DFT results

We ran PBE0@PBE on a freestanding sheet of bismuth telluroiodide in P6_3mc (thickness of 2 layers) (remark: doubtful) and found that its ionization energy is 5.79 eV.

When a freestanding sheet of WSSe in P3m1 (thickness of 4 layers) is calculated with DFT (PBE) (remark: doubtful), the ionization energy is 3.34 eV.